* fluorinated α-Al2O3(0001), with 15.3 F per nm², reaction Al(OH)3* → Al vacancy + Al(OH)3(g) at a top Al atom (originally bonded to 3 O and 3 F), 1.37 nm² cell: ωB97M-V//r2SCAN+rVV10 (remark: not checked against measurements) desorption energy of the etch product 5.26 eV
* CoCl2(10-14), reaction Co(PEt3)2* + 2 Cl* → Co vacancy + CoCl2(PEt3)2(g) at a top Co atom (originally bonded to 5 Cl), 1.49 nm² cell: RPBE//r2SCAN+rVV10 (remark: not checked against measurements; another spin state is close in energy; crowded by its periodic images) desorption energy of the etch product -0.87 eV
* SnF4 (001), reaction Sn(CH3)* + 3 F* → Sn vacancy + SnF3(CH3)(g) at a top Sn atom (originally bonded to 6 F), 1.65 nm^2 surface supercell: RPBE//r2SCAN+rVV10 (remark: not checked against measurements) desorption energy of the etch product 1.52 eV
* bare monoclinic HfO2(-111), reaction Hf(hfac)4* + 4 H* (on O) → Hf vacancy holding 4 H + Hf(hfac)4(g) at a top Hf atom (originally bonded to 6 O), 1.31 nm² cell: HSE06-D3(BJ)//r2SCAN+rVV10 (remark: not checked against measurements; a state may be metastable; crowded by its periodic images) desorption energy of the etch product 3.09 eV
* am-HfO2 with 6.7 F per nm² of surface, reaction Hf(hfac)4* → Hf vacancy + Hf(hfac)4(g) at a top Hf atom (originally bonded to 5 F and 1 O), 1.19 nm^2 surface supercell: ωB97M-V//r2SCAN+rVV10 (remark: not checked against measurements; a state may be metastable; crowded by its periodic images; one patch of a glass that a learned potential made; the surface is metastable, as it has a lower form) desorption energy of the etch product 3.45 eV
* HfF4(100) with one added HfF4 unit, reaction Hf(acac)3* + F* → HfF(acac)3(g) at the added Hf atom (originally bonded to 6 F), 1.52 nm² cell: RPBE//r2SCAN+rVV10 (remark: not checked against measurements; a state may be metastable; crowded by its periodic images) desorption energy of the etch product -0.24 eV
* clean NiO(100), reaction Ni(OCH3)2* + 2 H* (on O) → Ni vacancy holding 2 H + Ni(OCH3)2(g) at a top Ni atom (originally bonded to 5 O), 1.38 nm^2 surface supercell: r2SCAN+rVV10 (remark: not checked against measurements; another spin state is close in energy) desorption energy of the etch product 3.11 eV
* Co(0001) with an adatom, reaction Co(CO)* → Co(CO)(g) at the added Co atom (originally bonded to 3 Co), 1.31 nm² cell: RPBE//r2SCAN+rVV10 (remark: not checked against measurements; a state may be metastable) desorption energy of the etch product 2.82 eV
* α-AlF3(11-20), reaction Al(CH3)* + 2 F* → Al vacancy + AlF2(CH3)(g) at a top Al atom (originally bonded to 5 F), 1.39 nm² cell: r2SCAN+rVV10 (remark: not checked against measurements) desorption energy of the etch product 4.17 eV
* bare bixbyite In2O3(111) surface, reaction In(dmae)3* + 3 H* (on O) → In vacancy holding 3 H + In(dmae)3(g) (dmae = 2-dimethylaminoethoxide) at a top In atom (originally bonded to 5 O), 1.78 nm^2 surface supercell: RPBE//r2SCAN+rVV10 (remark: not checked against measurements; a state may be metastable; crowded by its periodic images; the last uptake includes an O atom's return to its site) desorption energy of the etch product -0.17 eV
* LaF3 (0001), reaction LaCl* + 2 F* → La vacancy + LaF2Cl(g) at a top La atom (originally bonded to 9 F), 1.33 nm^2 surface supercell: r2SCAN+rVV10 (remark: not checked against measurements) desorption energy of the etch product 6.46 eV
* HfF4 (100), reaction HfH* + 3 F* → Hf vacancy + HfHF3(g) at a top Hf atom (originally bonded to 6 F), 1.52 nm^2 surface supercell: r2SCAN+rVV10 (remark: not checked against measurements) desorption energy of the etch product 3.44 eV
* YF3 (010), reaction Y(hfac)2* + F* → Y vacancy + YF(hfac)2(g) at a top Y atom (originally bonded to 8 F), 1.66 nm^2 surface supercell: ωB97M-V//r2SCAN+rVV10 (remark: not checked against measurements; a state may be metastable) desorption energy of the etch product 5.84 eV
* ScF3(100) (5-fold-coordinated site), reaction Sc* + 3 F* → Sc vacancy + ScF3(g) at a top Sc atom (originally bonded to 5 F), 1.62 nm^2 surface supercell: r2SCAN+rVV10 (remark: not checked against measurements; the vacancy's form may be peculiar to r2SCAN+rVV10) desorption energy of the etch product 5.42 eV
* δ-ZnCl2 (100) slab, reaction Zn(HCOO)2* → Zn vacancy + Zn(HCOO)2(g) at a top Zn atom (originally bonded to 4 Cl), 1.82 nm^2 surface supercell: HSE06-D3(BJ)//r2SCAN+rVV10 (remark: not checked against measurements) desorption energy of the etch product 2.91 eV
* Ir(111) (one adatom), reaction IrCl2(CO)2* → IrCl2(CO)2(g) at the added Ir atom (originally bonded to 3 Ir), 1.59 nm^2 surface supercell: rev-vdW-DF2//r2SCAN+rVV10 (remark: not checked against measurements; a state may be metastable; a structure isn't fully relaxed) desorption energy of the etch product 4.03 eV
* bare (10-10) surface of wurtzite ZnO, reaction Zn(acac)2* + 2 H* (on O) → Zn vacancy holding 2 H + Zn(acac)2(g) at a top Zn atom (originally bonded to 3 O), 1.34 nm^2 surface supercell: r2SCAN+rVV10 (remark: not checked against measurements; a state may be metastable; crowded by its periodic images) desorption energy of the etch product 3.21 eV
* InF3(01-12), reaction InH2* + F* → In vacancy + InH2F(g) at a top In atom (originally bonded to 6 F), 1.17 nm² cell: HSE06-D3(BJ)//r2SCAN+rVV10 (remark: not checked against measurements; a state may be metastable) desorption energy of the etch product 3.34 eV
* bare rutile TiO2(110), reaction Ti(hfac)4* + 4 H* (on O) → Ti vacancy holding 4 H + Ti(hfac)4(g) at a top Ti atom (originally bonded to 5 O), 1.15 nm² cell: ωB97M-V//r2SCAN+rVV10 (remark: not checked against measurements; crowded by its periodic images; sensitive to the slab's thickness) desorption energy of the etch product 2.68 eV
* amorphous AlOF, reaction Al(hfac)2* + F* → Al vacancy + AlF(hfac)2(g) at a top Al atom (originally bonded to 4 F and 2 O), in a rebuilt form of the surface, 1.39 nm² cell: RPBE//r2SCAN+rVV10 (remark: not checked against measurements; a state may be metastable; one site of one small amorphous model) desorption energy of the etch product 0.09 eV
* NiCl2 (10-14), reaction Ni(OiPr)* + Cl* → Ni vacancy + NiCl(OiPr)(g) at a top Ni atom (originally bonded to 5 Cl), 1.44 nm^2 surface supercell: r2SCAN+rVV10 (remark: not checked against measurements) desorption energy of the etch product 3.51 eV
* fluorinated bixbyite Y2O3(111) with 3.1 F/nm², reaction Y(HCOO)* + 2 F* → Y vacancy + YF2(HCOO)(g) at a top Y atom (originally bonded to 3 O and 3 F), 1.94 nm^2 surface supercell: r2SCAN+rVV10 (remark: not checked against measurements; a state may be metastable) desorption energy of the etch product 8.16 eV
* β-ZrF4(100) plus one ZrF4 formula unit, reaction Zr(Me2amd)3* + F* → ZrF(Me2amd)3(g) (Me2amd = N,N'-dimethylacetamidinate) at the added Zr atom (originally bonded to 6 F), 1.54 nm^2 surface supercell: HSE06-D3(BJ)//r2SCAN+rVV10 (remark: not checked against measurements; a state may be metastable) desorption energy of the etch product 2.59 eV
* clean rutile SnO2(110) surface, reaction Sn(acac)4* + 4 H* (on O) → Sn vacancy holding 4 H + Sn(acac)4(g) at a top Sn atom (originally bonded to 5 O), 1.29 nm^2 surface supercell: rev-vdW-DF2//r2SCAN+rVV10 (remark: not checked against measurements; a state may be metastable; crowded by its periodic images; sensitive to the slab's thickness) desorption energy of the etch product 3.26 eV
* LaCl3 (10-10), reaction La(PMe3)2* + 3 Cl* → La vacancy + LaCl3(PMe3)2(g) at a top La atom (originally bonded to 8 Cl), 1.96 nm^2 surface supercell: ωB97M-V//r2SCAN+rVV10 (remark: not checked against measurements; a state may be metastable) desorption energy of the etch product 4.34 eV
* CuCl2 (001), reaction Cu(PMe3)* + 2 Cl* → Cu vacancy + CuCl2(PMe3)(g) at a top Cu atom (originally bonded to 4 Cl), 1.67 nm^2 surface supercell: RPBE//r2SCAN+rVV10 (remark: not checked against measurements; a lower magnetic state may exist; a state may be metastable; its electronic state is in doubt) desorption energy of the etch product 0.07 eV
* fluorinated β-Ga2O3(010), with 11.6 F per nm², reaction Ga(hfac)* + 2 F* → Ga vacancy + GaF2(hfac)(g) at a top Ga atom (originally bonded to 3 F and 2 O), 1.37 nm² cell: rev-vdW-DF2//r2SCAN+rVV10 (remark: not checked against measurements; a state may be metastable; the surface is metastable, as it has a lower form) desorption energy of the etch product 3.73 eV
* LiF(100), reaction Li(C2H5)* → Li vacancy + Li(C2H5)(g) at a top Li atom (originally bonded to 5 F), 1.18 nm² cell: HSE06-D3(BJ)//r2SCAN+rVV10 (remark: not checked against measurements) desorption energy of the etch product 3.35 eV